DFT results

Cl-covered Si(001)-2×1, strained by −1.5% in its plane, reaction SiH4(g) + Cl* → H* + SiH3Cl(g) (exchange with a surface group; the two bonds swap partners) at a surface Si atom, 2.29 nm² cell
functional: transition-state theory on HSE06-D3(BJ)//r2SCAN+rVV10
remark: not checked against measurements
log10 of the reaction rate per free site in s⁻¹ from the gas at 1 Torr and 400 °C: -8.1
log10 of the reaction rate per free site in s⁻¹ from the gas at 1 Torr and 600 °C: -5.5
log10 of the reaction rate per free site in s⁻¹ from the gas at 1 Torr and 800 °C: -3.9
log10 of the reaction rate per free site in s⁻¹ from the gas at 1 Torr and 1000 °C: -2.7

α-cristobalite SiO2 cut along the (101) plane and hydroxylated to 4.9 Q³ Si–OH groups per nm², etch step (*NH)(*O)2SiF + H2O(g) → (*NH)(*O)SiF(OH) + *OH (H2O breaking the Si-O back bond; NH in place of one of the site's O neighbours), 1.63 nm² slab model
functional: transition-state theory on HSE06-D3(BJ)//r2SCAN+rVV10 with a ωB97M-V cluster correction
remark: r2SCAN+rVV10 missed its lab check on barriers; a higher saddle may lie on the way
log10 of the reaction rate per free site in s⁻¹ from the gas phase at 1 Torr and 25 °C: -19.0
log10 of the reaction rate per free site in s⁻¹ from the gas phase at 1 Torr and 250 °C: -10.2
log10 of the reaction rate per free site in s⁻¹ from the gas phase at 1 Torr and 600 °C: -5.3
decadic logarithm of the barrier-crossing rate constant in s⁻¹ from the adsorbed state at 25 °C: -18.5
decadic logarithm of the barrier-crossing rate constant in s⁻¹ from the adsorbed state at 250 °C: -5.6
decadic logarithm of the barrier-crossing rate constant in s⁻¹ from the adsorbed state at 600 °C: 1.3